Simulation summary

Compound & Symmetry & Method & Result \\
\hline
Fe$_{4}$C & Pm$\bar{3}$m & r²SCAN & D(E) averaged from about 0.4 eV below to about 0.4 eV above E$_{F}$ 0.801 states/eV per atom; spin polarisation of the electronic states near the Fermi level -33.61 %; highest spin moment of any atom 3.099 μB \\
NiCoSi & Pnma & GGA-PBE & D(E) averaged from about 0.4 eV below to about 0.4 eV above E$_{F}$ 0.761 states/eV per atom \\